First-principles data

AuAgCu2 in P4/mmm | HSE06 hybrid DFT | volume: 15 Å3/atom
CsK2Au3Br6 in C2/m | HSE06 hybrid DFT | computed band gap: 4.4 eV
W2Mo2Se5Te3 in P3m1 | revTPSS | computed Eg^dir: 0.789 eV
Sn2PtS4Se2 in C2/m | rVV10 (remark: without LO-TO splitting) | top zone-centre optical mode: 297 cm-1
CaZn2SiAs in I4mm | TM | average DOS within approximately ±0.2 eV of the Fermi level: 0.297 states/eV per atom
RbKAuP in P2_1/m | r2SCAN+D4 | CBM effective mass: 0.33 mₑ
Ca2GaAl in Cmcm | PET-OMAD-S (machine-learned potential) | bulk modulus K: 41 GPa
Ga3AlP3N in Pmm2 | DFT (PBEsol) | average DOS within approximately ±0.4 eV of the Fermi level: 0.024 states/eV per atom | highest Γ-point phonon frequency of the simulation cell: 519.5 cm-1
3R-niobium disulfide | optB88-vdW | average DOS within approximately ±0.2 eV of the Fermi level: 0.980 states/eV per atom | average vF: 2.113 10⁵ m/s
SrLaAg2Ga2 in P-3m1, +2.4% axial strain in the [11-20] direction | r2SCAN meta-GGA (remark: doubtful: the k-mesh, or the interpolation on it, may be too coarse) | total energy per atom referenced to zero strain: 1.245 meV atom⁻¹ | uniaxial normal stress (compression negative): 0.624 GPa
InGa5AlAs7 in R3m | DFT (PBEsol) | wavenumber of the lowest-lying optical phonon at the Brillouin zone centre (negative if imaginary): 30.45 cm-1
LaZnCu4 in F-43m | HSE06 hybrid DFT (remark: without LO-TO splitting) | top zone-centre optical mode: 232 cm-1